First-principles data

Task: estimate the r²SCAN with HSE06 band edges result for Nb on Hf's site in Ba2Hf3O8 (C2/m) (site 4h at 0 0.26 0.5, in the growth that favours it most).
Answer: defect formation enthalpy with the Fermi energy at midgap -0.83 eV

Task: estimate the HSE06 + SOC result for hole transport in AlPSe4 (P-42c).
Answer: Seebeck coefficient at 900 K and a carrier concentration of 1e+18 cm⁻³ 691 uV/K, Seebeck coefficient at 900 K and a carrier concentration of 1e+19 cm⁻³ 493 uV/K, Seebeck coefficient at 900 K and a carrier concentration of 1e+20 cm⁻³ 302 uV/K and Seebeck coefficient at 900 K and a carrier concentration of 1e+21 cm⁻³ 143 uV/K

Q: What does DD-RSH-CAM give for Sb substituting for Sn (SbSn) in ordered AgSn0.5Ge0.5S2 (Pmn2_1)?
A: The (+1/0) defect level above the top of the valence band is 1.41 eV, the (+1/0) defect level below the bottom of the conduction band is 0.93 eV, the (0/-1) defect level above the top of the valence band is 1.76 eV and the (0/-1) defect level below the bottom of the conduction band is 0.58 eV.

Q: What does r2SCAN give for CaMgAu (P4/nmm)?
A: The electric field gradient (EFG) Vzz at gold nuclei is -4.75 ×10²¹ V/m².